| Compound | Symmetry | System | Method | DOS within ~0.4 eV of E_F [states/eV per atom] |
|---|---|---|---|---|
| MgScRhPt | F-43m, cubic | neutral vacancy on the Pt sublattice (V_{Pt}), calculated in a cell of 32 atoms | rev-vdW-DF2 | 0.455 |